| Crystal | Space group | Case | Theory | Remark | Ionisation energy [eV] |
|---|---|---|---|---|---|
| Ca3W2N6 | - | (101) film, about 8 Å thick (on the ordered crystal's own axes), with As for the outermost N | optB88-vdW | - | 5.07 |
| (11-20) Ga3B2NP4 surface | R3m | 5.2 Å film | DFT-HSE06 | - | 5.68 |
| (11-20) Ge5SSe3Te surface | R3m | 7.9 Å film | DFT-PBEsol | - | 4.79 |
| BiGaSnTe | R3m | sheet, 2 layers | HSE06+D3(BJ) | doubtful | 4.06 |
| (100) AcHO2 surface | P21/m | 13.0 Å film | DFT-r2SCAN | - | 4.62 |
| Zn3SeTe2 | P63mc | (10-10) surface, 7.2 Å film | DFT (LDA) | - | 5.43 |
| (11-20) CdZn3S2Te2 surface | P3m1 | 4.1 Å film | DFT-PBEsol | - | 5.74 |
| FrNa2P | Pmmn | (100) surface, 9.9 Å film | DFT-HSE06 | - | 2.92 |
| (010) SrTa2O6 surface | C2/m | 3.9 Å film | HSEsol | - | 8.20 |
| In2SeS | Pmn21 | (110) surface, 11.4 Å film | DFT-HSE06 | - | 6.00 |
| (010) BeZnTe2 surface | Pna21 | 12.4 Å film | DFT-HSE06 | - | 5.79 |
| RhTeCl | C2/m | sheet, 2 layers | rVV10 | - | 5.44 |